formula  system  functional  remark  a_iso(¹¹⁵In) [MHz]  ¹¹⁵In hyperfine coupling tensor principal component (smallest in magnitude) [MHz]  intermediate-magnitude principal value of the ¹¹⁵In hyperfine tensor [MHz]  strongest principal hyperfine coupling to the indium-115 nucleus [MHz]
non-crystalline InGaZnO4  In atom (neighbours O at 2.05, 2.09, 2.13, 2.13 and 2.22 Å; nearest metal Zn at 2.95 Å; 2.86 Å from the defect) at interstitial H (charge 0; as H on metal; nearest metals Zn at 1.7 Å, In at 1.9 Å, Ga at 2.8 Å, Zn at 2.8 Å and In at 2.9 Å)  HSE06 on r²SCAN geometries  a learned potential made the glass; the structure isn't a minimum in HSE06; this method's Ga and In couplings were 30 to 70% too small in two measured radicals; the isotropic part lacks core polarization; this form is never the stable one in HSE06  -29.2  -28.8  -29.2  -29.5